Crystal  Symmetry  Theory  Remark  Energy of mixing from Cu2RhI6 and Ag2RhI6 in the R-3 structure [meV/atom]
RhAgCuI6  R3, rhombohedral  HSE06+D3(BJ)  doubtful: it includes the strain energy of another functional's geometry  4.471